Li2NbO3 (lithium niobium oxide) (C2/m), Nb-site vanadium, 1 of 6 replaced by r²SCAN+D3(BJ) => substitution energy -0.2 eV
Mg2HfSnO6 (magnesium hafnium tin oxide) (R3), Hf-site vanadium, 1 of 4 replaced by r²SCAN => net spin magnetic moment per cell 1 Bohr magnetons, largest single-site spin moment (m_max) 0.886 Bohr magnetons
As2 Ge1 Te4 (R-3m), point defect Au_{Ge}, 1 of 4 replaced by mBEEF (remark: doubtful: it includes the strain energy of another functional's geometry) => substitution energy 0.2 eV
BaYb2NiO5, (100) film, about 7 Å thick by MGGAC (remark: doubtful; 4f levels left out) => electron affinity 1.6 eV
B2 Cd1 Ge1 O6 (R-3), point defect Zn_{Cd}, 1 of 4 replaced by LAK (remark: doubtful: it includes the strain energy of another functional's geometry) => substitution energy 0.2 eV
intermetallic Y4Co2Pd (C2/m) by HISS => atomic volume 22 Å³ per atom
(110)-oriented intermetallic VPd2Zn surface (P4/mmm), 5.8-Å-thick slab by r²SCAN+D3(BJ) => surface energy per unit area 2.3 J/m²
La2CuAl6Si4 (lanthanum copper aluminum silicide) (R-3m), (10-11) slab, 3.6-Å-thick slab by WC => DOS within ~0.2 eV of EF 0.545 states/eV per atom
Cs2 Ge1 Pb1 Sb2 (Cm) by r²SCAN => heat of formation -0.4 eV atom⁻¹
TaMo3ReS10 (Cm), sheet, 1 layer by rVV10 => ionisation energy 5.4 eV
intermetallic Ni5Cu7 (C2/m), point defect Ag_{Ni} (next to 10 Cu and 2 Ni), 1 of 15 replaced by r²SCAN => length of lattice vector a 10.64 Å, lattice constant b 3.556 Å, c lattice constant 7.905 Å, ⟨dNN⟩ (dopant site, 12-fold coordination) 2.569 Å, ΔV/V (per-atom volumes) 1.792 %
C8 Si7 Ta1 (R3m), point defect N_{C} (site 7 of 8), 3.12% N-doped by GFN1-xTB (tight binding) => DOS within ~0.4 eV of EF 0.143 states/eV per atom
NaAlSe2 (sodium aluminum selenide) (I-42d), (110) slab, 11.7-Å-thick slab by PET-OMat-S (machine-learned potential) => surface energy per unit area 0.4 J/m²
ordered PbSnS1.5Te0.5 (P-1), neutral point defect V_{S} (next to 2 Pb and 4 Sn), relative to the pure elements, supercell of 32 atoms by BEEF-vdW (remark: doubtful: it includes the strain energy of another functional's geometry) => energy of formation 2.2 eV
MgZn7S4Se4 (P3m1), neutral S vacancy (site 1 of 4), 48-atom cell, from the pure elements by MACE-MPA-0 (machine-learned potential) => energy of formation 3.9 eV
Hf2Nb4CN5 (P3m1), neutral N-on-C antisite, 48-atom cell, from the pure elements by GGA-PBEsol => energy of formation -1.8 eV